- rhombohedral GeBi₂Te₄ (space group R-3m, #166), under biaxial strain of -1% in the (10-10) plane: r²SCAN+rVV10 electron band mass 0.11 m₀
- r-boron nitride (space group R3m, #160), 6 GPa: DFT-r2SCAN electron band mass 0.45 m₀
- Co2In3 (space group P-3m1): DFT-r2SCAN (remark: doubtful; without LO-TO splitting) highest Γ-point phonon frequency 217 cm-1
- monoclinic Cd₃Zn₄SSe₆ (space group Cm, #8), uniaxial [010] strain of +1.5%, laterally clamped: DFT-r2SCAN electron band mass 0.12 m₀